NbTiSiGe in Pmmm, No. 47 | PBE+SOC | N(E) within ~0.4 eV of EF: 0.523 states/eV per atom
Co2TiSnO6 in R3, No. 146 | MACE-MPA-0 (machine-learned potential) | single-crystal elastic constant C44: 51.47 GPa | highest Γ-point phonon frequency of the simulation cell: 632.4 1/cm
BaSrTi2O6 in R3m, No. 160 | RPBE (remark: doubtful: it includes the strain energy of another functional's geometry) | ΔE_mix vs. R3m BaTiO3 and R3m SrTiO3: 8.365 meV/atom
NbCoTe2 in P21/c, sheet, 2 layers | DFT (r2SCAN) | N(E) within ~0.2 eV of EF: 0.693 states/eV per atom
ZrOSe(100) slab in P4/nmm, No. 129, slab thickness = 7.3 Å | DFT (r2SCAN) | mean nearest-neighbor separation: 2.338 Å | film thickness (nucleus to nucleus): 6.655 Å | minimum interatomic distance: 2.027 Å
SnSiC2 in P6_3mc, No. 186 | DFT (PBE) | average ε∞: 8.464
Y2TaNbO8 in P1, No. 1 | DFT (PBEsol) | density: 6.838 g cm⁻³ | mean nearest-neighbor separation: 2.029 Å | lattice parameter a: 5.144 Å | b lattice parameter: 5.179 Å | cell length c: 5.333 Å | mean Nb–neighbor distance (7 nearest neighbors): 2.061 Å
calcite-type GaBO3 in R-3c, neutral B vacancy, 40-atom cell, from the pure elements | PET-OMat-S (machine-learned potential) | defect formation energy: 10.2 eV